Computed values

PET-OMat-S (machine-learned potential) gives Ba4N2HBr (R-3m) a lowest optical phonon frequency at Γ (imaginary shown as negative) of 23.06 1/cm.

PBEsol gives Li4TeSeS4 (C2/m) a lowest optical phonon frequency at Γ (imaginary shown as negative) of -72.76 1/cm, an ε∞ (isotropic average) of 11.35 and a polarization-averaged long-wavelength refractive index of 3.369.

HSE06 gives SnB2TiSe6 (R-3) a ρ_calc of 4.678 g/cm³, a mean nearest-neighbor separation of 2.113 angstrom, a lattice parameter a of 6.323 angstrom, a length of lattice vector c of 20.36 angstrom and an average distance from the Se site to its first coordination shell of 1.947 angstrom.

PET-OMAD-S (machine-learned potential) gives Cd2Zn2SeTe3 (R3m) an elastic constant C44 of 15.24 GPa, a Poisson's ratio (Voigt–Reuss–Hill average) of 0.330, a vL (polycrystal) of 3.496 km s⁻¹, an aggregate shear-wave velocity VS of 1.762 km s⁻¹ and a Debye temperature from elastic constants of 190.2 K.

r2SCAN gives Nb2GaSb3 (P-4m2) (remark: without LO-TO splitting) a highest-frequency Γ mode without LO–TO splitting of 243 1/cm.

PBEsol gives ZrRh2Li (P4/mmm) (+1.2% shear strain between [110] and [001]) a mean density of states in a window of roughly ±0.2 eV centred on EF of 0.455 states/eV per atom, an avg. Fermi velocity vF of 5.025 10⁵ m/s, an elastic strain energy of 0.476 meV atom⁻¹ and a σ_shear of 0.866 GPa.

MS0 gives ScTi2PtN (I4/mcm) a cell volume per atom of 14.5 Å3/atom.

PBEsol predicts that La2CuGeAl6 (P4mm) has a formation enthalpy of -0.44 eV/atom.

HSE06+D3(BJ) predicts that Sn4TiS4Se6 (P3m1) (+0.75% biaxial strain in the (0001) plane) has a cell volume per atom of 23.0 Å3/atom.

PBEsol gives SrMg2ZnGa (I4mm) a cell volume per atom of 23.5 Å3/atom.

vdW-DF3-opt2 predicts that Ti4CN3 (Cmmm) has a cell volume per atom of 9.6 Å3/atom.

MVS predicts that Ba2NF (R-3m) has a computed bandgap energy of 1.32 eV.